{"formula": "elementary step SiBrN(CH3)2* → SiN(CH3)2* + Br* on the Si-terminated (210) surface of HfSi (cell with b < c < a)", "xc": "rev-vdW-DF2", "Si-Br distance in the transition state (breaking bond) [Å]": 2.89, "magnitude of the transition state's imaginary frequency (rigid slab) [cm-1]": 62, "net Bader charge on the adsorbate in the transition state [e]": -0.76, "zero-point correction to the forward barrier [eV]": -0.01}